DFT results

PBE0-D3(BJ)//ωB97X-D3(BJ) gives dissociative electron capture by SiF(OH)3 in the gas phase giving SiF(OH)2 + OH⁻ (remark: not checked against measurements) a 0 K thermochemical limit for the reaction of 4.06 eV.
rev-vdW-DF2 gives the H-transfer step from adsorbed SiH(CH3)2 to the Ir(111) surface, SiH(CH3)2* → Si(CH3)2* + H* (remark: this method missed its lab check; no saddle was found on the path) a maximum energy along the proposed reaction path, relative to the adsorbed reactant of 0.00 eV.
ωB97M(2)//PBE0-D3(BJ) predicts that the gas-phase reaction Zr(vinyl)4 → Zr(vinyl)3 + vinyl (remark: not checked against measurements) has a reaction enthalpy for bond cleavage at 298 K of 312.1 kJ mol⁻¹.
rev-vdW-DF2 predicts that BHCl on the (110) surface of molybdenum has a net atoms-in-molecules (AIM) charge of the adsorbate of -0.73 e, an adsorption-induced work function shift Δφ for a surface area of 1.12 nm² per adsorbate of -0.08 eV and a highest harmonic vibrational frequency of the adsorbate of 1979 cm-1.
PBEsol at r2SCAN's lattice predicts that K at an interstitial site adjacent to C on the Si site in α-quartz silicon(IV) oxide (charge 0, C1 symmetry, local vibrational mode: the 3rd highest of 3, in a phonon gap) (remark: its lab check passed, but had no case like this; may lie within the host's longitudinal optical band) has a harmonic vibrational frequency of 869 cm-1.
rev-vdW-DF2 predicts that the reaction Ru(EtCp)(dmpd)* → Ru(cyclo[C(CHCH3)CHCHCHCH])(dmpd)* + H* on Ru(0001) precovered with 0.6 dmpd per nm² (1.59 nm² cell, dmpd: 2,4-dimethylpentadienyl) (remark: this method missed its lab check on clean surfaces' barriers) has an energy barrier for the surface reaction from the adsorbed initial state of 0.31 eV.
LAK + Boltzmann transport with a constant mean free path predicts that face-centered cubic metallic lithium (at the r2SCAN equilibrium geometry) (remark: the same calculation in r2SCAN missed its lab check) has a Hall carrier concentration nH at 295 K (from the magnitude of the mean RH) of 5.40 ×10²² cm⁻³ and a μH(295 K) per nm of mean free path of 1.20 cm²/(V s).
ωB97X-D3(BJ) predicts that gaseous GaMe(NH2) (name: amido(methyl)gallium) has a ZPVE of 1.639 eV, a lowest harmonic vibrational frequency of 18 cm-1 and a highest harmonic vibrational frequency of 3711 cm-1.
ωB97M-V/C-PCM//B3LYP-D4 gives the aqueous reaction of H3PO4 with Zr(OH)3-NH2 (a model cluster for the oxidised surface of zirconium nitride) that breaks the Zr–N bond (3 further explicit waters, etchant at 1 mol/L, a second alternative to the lowest path found, a path on which the metal first binds the new group) (remark: this method missed its lab check; rough, as a constrained structure stands in for a saddle; the metal has fewer neighbors than in many solids, so may react far more easily than its film; the metal may hold too few waters; ωB97M-V's barriers on metals are below measured ones) a Gibbs energy of activation at 25 °C taken as the largest increase from the reactants or any preceding minimum of 100.5 kJ mol⁻¹.
scalar-relativistic CCSD(T) gives an isolated pair of neutral Cr and Pd atoms (lowest electronic state found, relative to the separate atoms) (remark: not checked against measurements) an E_int at R = 1.3 Å of 26.74 eV, an E_int at R = 1.4 Å of 16.46 eV, an E_int at R = 2 Å of -0.879 eV and an E_int at R = 2.2 Å of -1.311 eV.
RPBE//rev-vdW-DF2 predicts that Si3H8(a) → SiH3SiH2(a) + SiH3(a) on the Si-terminated (111) surface of TiSi2 with the C54 structure (remark: not checked against measurements) has a reaction energy with each species adsorbed separately of -0.48 eV.
PBEsol gives random substitution of aluminum by platinum in Pt-Al compound Pt2Al3 (#164) (Al-site fraction 10%, overall site fraction 6.0/100) a minimum Pt–Pt nearest-neighbor distance of 2.59 Å, a smallest separation between any platinum atom and its nearest aluminum neighbour of 2.42 Å and a minimum Al–Al nearest-neighbor distance of 2.74 Å.